DFT results

When W$_{6}$GdLa$_{3}$O$_{24}$ (P1) is calculated with r2SCAN, the atomic volume is 15 Å3/atom.